Formula	Space group	Functional	Result
beta-ClNZr	-	r2SCAN+rVV10	magnetization M 0.00 μB per atom
L12 Ga₃Sc	Pm3̄m, No. 221	the RPA on formation and cohesion (on PBEsol's orbitals)	RPA energy of formation ΔEf -0.50 eV per atom; RPA cohesive energy 3.40 eV per atom